DFT results

| Compound | Symmetry | System | Method | Calculated minimum vertical band gap [eV] |
|---|---|---|---|---|
| (010) GeSiN₂O surface | Cc | film 8.5 angstroms in thickness | PBE0@PBE | 4.564 |
| Zn2PBr | P3m1 | sheet, 1 layer | HSE06 | 1.209 |